Calculated properties

| Crystal | Case | Method | Ir-F bond length (avg.) [Å] | min. intermol. F-F dist. [Å] | Shortest intermolecular Ir···F distance [Å] |
|---|---|---|---|---|---|
| solid-state IrF6 | molecular crystal, SG Pnma, 4 f.u./primitive cell | rev-vdW-DF2 | 1.875 | 2.95 | 3.63 |